Calculated properties

Task: estimate the HSE06 on r²SCAN geometries result for an O atom (bonded to 1 In, 1 Ga and 1 Zn; 2.49 Å from the defect) at interstitial H (charge -1; as a hydroxyl; nearest metals Ga at 2.4 Å, In at 2.5 Å, Ga at 2.7 Å, Zn at 2.7 Å and In at 2.7 Å) in amorphous In-Ga-Zn oxide (In:Ga:Zn = 2:1:1) (remark: such values missed their lab check; a learned potential made the glass; metals trap two of the electrons, and in HSE06 such forms are almost never as stable as charge +1; includes a lasting rearrangement of the glass).
Answer: oxygen-17 quadrupolar coupling C_Q 5.48 MHz

Q: What does LAK on r²SCAN geometries give for an O atom (bonded to 3 In and 1 Zn; 3.02 Å from the defect) at interstitial H (charge -1; as a hydroxyl; nearest metals In at 2.7 Å, In at 2.8 Å, Zn at 2.9 Å, In at 3.2 Å and In at 3.3 Å) in amorphous mixed oxide of indium, gallium and zinc in the atomic proportions 10:1:1 (remark: such values missed their lab check; a learned potential made the glass; it may ionize in a larger cell; metals trap two of the electrons, and in HSE06 such forms are almost never as stable as charge +1)?
A: The oxygen-17 quadrupolar coupling C_Q is -1.21 MHz.

Q: What does r2SCAN give for an O atom (bonded to 3 Ga; 3.82 Å from the defect) at an O vacancy holding one H (charge +1; as H on metal; the missing O was bonded to 3 Ga; nearest metals Ga at 1.6 Å, Ga at 2.0 Å, Ga at 3.0 Å, Ga at 3.1 Å and Zn at 3.3 Å) in a-Ga-Zn-O (cation ratio Ga:Zn = 5:1) (remark: such values missed their lab check; a learned potential made the glass; includes a lasting rearrangement of the glass)?
A: The oxygen-17 quadrupolar coupling C_Q is 5.99 MHz and the quadrupolar asymmetry parameter ηQ is 0.30.

Q: What does r²SCAN with semicore states give for an O atom (bonded to 1 Ga and 2 Zn at 1.85 to 1.94 Å) in amorphous Ga-Zn oxide (Ga:Zn = 1:2) (defect-free, quenched sample 7) (remark: such values missed their lab check; a learned potential made the glass)?
A: The oxygen-17 quadrupolar coupling C_Q is 5.27 MHz.

Q: What does r2SCAN give for an O atom (bonded to 2 In and 2 Zn; 3.58 Å from the defect) at interstitial H (charge +1; as a hydroxyl; nearest metals In at 2.6 Å, In at 2.6 Å, In at 2.8 Å, Zn at 2.9 Å and Zn at 3.1 Å) in a-In-Zn-O (cation ratio In:Zn = 1:1) (remark: such values missed their lab check; a learned potential made the glass)?
A: The oxygen-17 quadrupolar coupling C_Q is -2.88 MHz and the quadrupolar asymmetry parameter ηQ is 0.89.

Task: estimate the LAK on r²SCAN geometries result for an O atom (bonded to 2 Ga and 1 Zn; 3.50 Å from the defect) at an O vacancy with one H 3.5 Å away (charge -1; as H on metal; the missing O was bonded to 2 Ga and 1 Zn; the metals nearest to the vacant site are Ga at 1.3 Å, Ga at 1.8 Å, Zn at 2.1 Å, Ga at 3.2 Å and Ga at 3.5 Å) in a-Ga-Zn-O (cation ratio Ga:Zn = 2:1) (remark: such values missed their lab check; a learned potential made the glass; metals trap two of the electrons).
Answer: oxygen-17 quadrupolar coupling C_Q 2.83 MHz

Q: What does LAK on r²SCAN geometries give for an O atom (bonded to 3 In and 1 Ga at 1.91 to 2.30 Å) in amorphous In-Ga-Zn oxide (In:Ga:Zn = 3:2:1) (defect-free, quenched sample 8) (remark: such values missed their lab check; a learned potential made the glass)?
A: The oxygen-17 quadrupolar coupling C_Q is -1.59 MHz.

Task: estimate the LAK on r²SCAN geometries result for an O atom (bonded to 2 In and 1 Ga; 2.71 Å from the defect) at an O vacancy holding one H (charge -1; as H on metal; the missing O was bonded to 3 In and 1 Zn; nearest metals In at 1.6 Å, In at 2.0 Å, Zn at 2.1 Å, In at 2.7 Å and In at 3.4 Å) in amorphous mixed oxide of indium, gallium and zinc in the atomic proportions 5:1:3 (remark: such values missed their lab check; a learned potential made the glass; it may ionize in a larger cell; metals trap two of the electrons, and in HSE06 such forms are almost never as stable as charge +1).
Answer: oxygen-17 quadrupolar coupling C_Q 4.87 MHz

Q: What does r2SCAN give for an O atom (bonded to 3 In and 1 Ga; 3.41 Å from the defect) at interstitial H (charge +1; as a hydroxyl; nearest metals In at 2.6 Å, In at 2.6 Å, In at 3.0 Å, In at 3.4 Å and In at 3.4 Å) in a-In-Ga-O (cation ratio In:Ga = 1:1) (remark: such values missed their lab check; a learned potential made the glass)?
A: The oxygen-17 quadrupolar coupling C_Q is 2.58 MHz and the quadrupolar asymmetry parameter ηQ is 0.28.

Q: What does HSE06 on r²SCAN geometries give for an O atom (bonded to 3 In and 1 Ga; 3.48 Å from the defect) at an O vacancy (charge 0; the missing O was bonded to 4 In; nearest metals In at 1.8 Å, In at 2.1 Å, In at 2.4 Å, In at 2.6 Å and In at 3.8 Å) in amorphous mixed oxide of indium, gallium and zinc in the atomic proportions 3:1:1 (remark: such values missed their lab check; a learned potential made the glass; the sign means little, as η is near 1)?
A: The oxygen-17 quadrupolar coupling C_Q is -1.88 MHz.

Q: What does HSE06 on r²SCAN geometries give for an O atom (bonded to 4 Zn; 2.95 Å from the defect) at an O vacancy holding one H (charge +1; as H on metal; the missing O was bonded to 1 In and 2 Zn; nearest metals Zn at 1.8 Å, In at 2.0 Å, Zn at 2.6 Å, Zn at 3.4 Å and Zn at 3.4 Å) in amorphous mixed oxide of indium, gallium and zinc in the atomic proportions 2:1:3 (remark: such values missed their lab check; a learned potential made the glass; the sign means little, as η is near 1)?
A: The oxygen-17 quadrupolar coupling C_Q is -1.11 MHz.

Task: estimate the LAK on r²SCAN geometries result for an O atom (bonded to 3 In and 1 Ga at 2.06 to 2.24 Å) in a-In-Ga-O (cation ratio In:Ga = 2:1) (no defects, quench #4) (remark: such values missed their lab check; a learned potential made the glass).
Answer: oxygen-17 quadrupolar coupling C_Q -1.65 MHz

Task: estimate the r2SCAN result for an O atom (bonded to 3 Ga; 2.33 Å from the defect) at an O vacancy holding one H (charge -1; as H on metal; the missing O was bonded to 4 Ga; nearest metals Ga at 1.4 Å, Ga at 1.8 Å, Ga at 2.3 Å, Ga at 2.5 Å and Ga at 3.3 Å) in a-In-Ga-O (cation ratio In:Ga = 1:5) (remark: such values missed their lab check; a learned potential made the glass; it may ionize in a larger cell; metals trap two of the electrons, and in HSE06 such forms are almost never as stable as charge +1; the sign means little, as η is near 1).
Answer: oxygen-17 quadrupolar coupling C_Q -5.47 MHz and quadrupolar asymmetry parameter ηQ 0.95

Q: What does r²SCAN with semicore states give for an O atom (bonded to 3 In and 1 Zn at 2.13 to 2.30 Å) in amorphous In-Zn oxide (In:Zn = 2:1) (defect-free, quenched sample 3) (remark: such values missed their lab check; a learned potential made the glass)?
A: The oxygen-17 quadrupolar coupling C_Q is 2.61 MHz.

Q: What does r2SCAN give for an O atom (bonded to 1 In, 1 Ga and 1 Zn; 3.28 Å from the defect) at an O vacancy (charge +2; the missing O was bonded to 1 In and 2 Ga; nearest metals Ga at 2.6 Å, In at 2.6 Å, Ga at 2.8 Å, Ga at 3.0 Å and Ga at 3.2 Å) in amorphous mixed oxide of indium, gallium and zinc in the atomic proportions 1:4:1 (remark: such values missed their lab check; a learned potential made the glass)?
A: The oxygen-17 quadrupolar coupling C_Q is 5.73 MHz and the quadrupolar asymmetry parameter ηQ is 0.46.

Q: What does r2SCAN give for an O atom (bonded to 1 In, 1 Ga and 2 Zn; 3.21 Å from the defect) at an O vacancy holding one H (charge -1; as H on metal; the missing O was bonded to 1 In, 1 Ga and 2 Zn; nearest metals Ga at 2.0 Å, Zn at 2.1 Å, Zn at 2.1 Å, In at 2.5 Å and Ga at 3.3 Å) in amorphous mixed oxide of indium, gallium and zinc in the atomic proportions 3:1:2 (remark: such values missed their lab check; a learned potential made the glass; it may ionize in a larger cell; metals trap two of the electrons, and in HSE06 such forms are almost never as stable as charge +1)?
A: The oxygen-17 quadrupolar coupling C_Q is -2.49 MHz and the quadrupolar asymmetry parameter ηQ is 0.28.

Q: What does HSE06 on r²SCAN geometries give for an O atom (bonded to 2 In and 2 Zn; to 2 In and 1 Zn without the defect; 3.82 Å from the defect) at an O vacancy with one H 2.5 Å away (charge -1; as H on metal; the missing O was bonded to 2 In and 2 Zn; the metals nearest to the vacant site are In at 1.6 Å, In at 1.9 Å, In at 2.5 Å, Zn at 2.5 Å and Zn at 2.8 Å) in amorphous mixed oxide of indium, gallium and zinc in the atomic proportions 5:1:6 (remark: such values missed their lab check; a learned potential made the glass; it may ionize in a larger cell; metals trap two of the electrons, and in HSE06 such forms are almost never as stable as charge +1; includes a lasting rearrangement of the glass)?
A: The oxygen-17 quadrupolar coupling C_Q is 2.29 MHz.

Q: What does HSE06 on r²SCAN geometries give for an O atom (bonded to 4 In; to 3 In without the defect; 2.83 Å from the defect) at interstitial H (charge -1; as a hydroxyl; nearest metals Zn at 2.5 Å, In at 2.6 Å, In at 2.6 Å, In at 2.7 Å and In at 3.1 Å) in a-In-Zn-O (cation ratio In:Zn = 5:1) (remark: such values missed their lab check; a learned potential made the glass; it may ionize in a larger cell; metals trap two of the electrons, and in HSE06 such forms are almost never as stable as charge +1; includes a lasting rearrangement of the glass)?
A: The oxygen-17 quadrupolar coupling C_Q is 2.26 MHz.

Task: estimate the LAK on r²SCAN geometries result for an O atom (bonded to 1 In, 2 Ga and 1 Zn; 3.50 Å from the defect) at interstitial H (charge +1; as a hydroxyl; nearest metals Ga at 2.5 Å, In at 2.7 Å, In at 2.9 Å, Zn at 3.1 Å and Ga at 3.1 Å) in amorphous mixed oxide of indium, gallium and zinc in the atomic proportions 2:3:1 (remark: such values missed their lab check; a learned potential made the glass).
Answer: oxygen-17 quadrupolar coupling C_Q -3.03 MHz

Q: What does r2SCAN give for an O atom (bonded to 2 Ga and 1 Zn; 2.96 Å from the defect) at interstitial H (charge -1; as H on metal; nearest metals Zn at 1.6 Å, Zn at 1.8 Å, Zn at 2.6 Å, Ga at 2.9 Å and Ga at 3.4 Å) in amorphous mixed oxide of indium, gallium and zinc in the atomic proportions 1:3:6 (remark: such values missed their lab check; a learned potential made the glass; usually not the lowest form at this charge; includes a lasting rearrangement of the glass; the sign means little, as η is near 1)?
A: The oxygen-17 quadrupolar coupling C_Q is 3.95 MHz and the quadrupolar asymmetry parameter ηQ is 0.96.

Q: What does HSE06 on r²SCAN geometries give for an O atom (bonded to 2 In and 2 Ga; 3.16 Å from the defect) at interstitial H (charge -1; as a hydroxyl; nearest metals Ga at 2.4 Å, Ga at 2.5 Å, Ga at 2.5 Å, In at 2.9 Å and Ga at 3.2 Å) in amorphous In-Ga oxide (In:Ga = 1:2) (remark: such values missed their lab check; a learned potential made the glass; metals trap two of the electrons, and in HSE06 such forms are almost never as stable as charge +1)?
A: The oxygen-17 quadrupolar coupling C_Q is 2.53 MHz.

Q: What does HSE06 on r²SCAN geometries give for an O atom (bonded to 1 In, 1 Ga and 1 Zn; 2.65 Å from the defect) at an O vacancy holding one H (charge +1; as H on metal; the missing O was bonded to 2 In, 1 Ga and 1 Zn; nearest metals Ga at 1.6 Å, Zn at 2.1 Å, In at 2.4 Å, In at 2.5 Å and Ga at 3.2 Å) in amorphous mixed oxide of indium, gallium and zinc in the atomic proportions 4:1:1 (remark: such values missed their lab check; a learned potential made the glass)?
A: The oxygen-17 quadrupolar coupling C_Q is 6.09 MHz.

Task: estimate the LAK on r²SCAN geometries result for an O atom (bonded to 3 Ga at 1.87 to 2.10 Å) in Ga2O3 with an amorphous structure (no defects, quench #6) (remark: such values missed their lab check; a learned potential made the glass).
Answer: oxygen-17 quadrupolar coupling C_Q 3.94 MHz

Q: What does LAK on r²SCAN geometries give for an O atom (bonded to 1 In and 2 Ga; 3.67 Å from the defect) at interstitial H (charge -1; as a hydroxyl; nearest metals In at 2.6 Å, In at 2.7 Å, Ga at 2.7 Å, In at 2.8 Å and In at 3.0 Å) in amorphous mixed oxide of indium, gallium and zinc in the atomic proportions 2:1:2 (remark: such values missed their lab check; a learned potential made the glass; it may ionize in a larger cell; metals trap two of the electrons, and in HSE06 such forms are almost never as stable as charge +1; includes a lasting rearrangement of the glass)?
A: The oxygen-17 quadrupolar coupling C_Q is 4.91 MHz.

Q: What does r2SCAN give for an O atom (bonded to 1 Ga and 2 Zn; to 1 In, 1 Ga and 2 Zn without the defect; 3.21 Å from the defect) at interstitial H (charge -1; as a hydroxyl; nearest metals Ga at 2.6 Å, Ga at 2.7 Å, In at 2.9 Å, Ga at 3.0 Å and Ga at 3.4 Å) in InGaZnO4 with an amorphous structure (remark: such values missed their lab check; a learned potential made the glass; metals trap two of the electrons, and in HSE06 such forms are almost never as stable as charge +1; includes a lasting rearrangement of the glass)?
A: The oxygen-17 quadrupolar coupling C_Q is -4.56 MHz and the quadrupolar asymmetry parameter ηQ is 0.56.

Task: estimate the r2SCAN result for an O atom (bonded to 2 Ga and 1 Zn; 3.10 Å from the defect) at interstitial H (charge -1; as H on metal; nearest metals Ga at 1.6 Å, Ga at 2.7 Å, Zn at 2.7 Å, Zn at 3.0 Å and Zn at 3.3 Å) in amorphous mixed oxide of indium, gallium and zinc in the atomic proportions 1:2:1 (remark: such values missed their lab check; a learned potential made the glass; usually not the lowest form at this charge).
Answer: oxygen-17 quadrupolar coupling C_Q 5.03 MHz and quadrupolar asymmetry parameter ηQ 0.22

Q: What does LAK on r²SCAN geometries give for an O atom (bonded to 1 In, 1 Ga and 1 Zn at 1.82 to 2.08 Å) in amorphous mixed oxide of indium, gallium and zinc in the atomic proportions 1:3:2 (no defects, quench #8) (remark: such values missed their lab check; a learned potential made the glass)?
A: The oxygen-17 quadrupolar coupling C_Q is 4.01 MHz.

Task: estimate the LAK on r²SCAN geometries result for an O atom (bonded to 1 In and 3 Zn; 2.87 Å from the defect) at an O vacancy with one H 3.4 Å away (charge -1; as H on metal; the missing O was bonded to 3 In and 1 Zn; the metals nearest to the vacant site are In at 1.7 Å, Zn at 2.0 Å, Zn at 2.2 Å, Zn at 2.7 Å and Zn at 3.0 Å) in a-In-Zn-O (cation ratio In:Zn = 1:3) (remark: such values missed their lab check; a learned potential made the glass; it may ionize in a larger cell; metals trap two of the electrons, and in HSE06 such forms are almost never as stable as charge +1).
Answer: oxygen-17 quadrupolar coupling C_Q 0.82 MHz

Q: What does r2SCAN give for an O atom (bonded to 4 Zn; 3.10 Å from the defect) at interstitial H (charge +1; as a hydroxyl; nearest metals Zn at 2.4 Å, Zn at 2.5 Å, Zn at 2.6 Å, Zn at 2.6 Å and Ga at 2.8 Å) in amorphous Ga-Zn oxide (Ga:Zn = 1:5) (remark: such values missed their lab check; a learned potential made the glass)?
A: The oxygen-17 quadrupolar coupling C_Q is -2.05 MHz and the quadrupolar asymmetry parameter ηQ is 0.52.

Q: What does HSE06 on r²SCAN geometries give for an O atom (bonded to 1 In and 3 Zn; 3.57 Å from the defect) at an O vacancy holding one H (charge -1; as H on metal; the missing O was bonded to 2 In and 1 Zn; nearest metals In at 1.7 Å, Zn at 1.8 Å, In at 2.6 Å, Zn at 2.8 Å and In at 3.0 Å) in a-In-Zn-O (cation ratio In:Zn = 1:5) (remark: such values missed their lab check; a learned potential made the glass; it may ionize in a larger cell; metals trap two of the electrons, and in HSE06 such forms are almost never as stable as charge +1)?
A: The oxygen-17 quadrupolar coupling C_Q is -3.27 MHz.

Q: What does LAK on r²SCAN geometries give for an O atom (bonded to 2 In and 2 Zn; to 2 In and 1 Zn without the defect; 2.81 Å from the defect) at interstitial H (charge -1; as H on metal; nearest metals In at 1.9 Å, In at 2.0 Å, Zn at 2.8 Å, In at 2.9 Å and Zn at 3.1 Å) in a-In-Zn-O (cation ratio In:Zn = 1:2) (remark: such values missed their lab check; a learned potential made the glass; usually not the lowest form at this charge)?
A: The oxygen-17 quadrupolar coupling C_Q is -1.05 MHz.

Q: What does LAK on r²SCAN geometries give for an O atom (bonded to 1 Ga and 3 Zn at 1.86 to 2.11 Å) in amorphous Ga-Zn oxide (Ga:Zn = 1:1) (defect-free, quenched sample 6) (remark: such values missed their lab check; a learned potential made the glass)?
A: The oxygen-17 quadrupolar coupling C_Q is -2.69 MHz.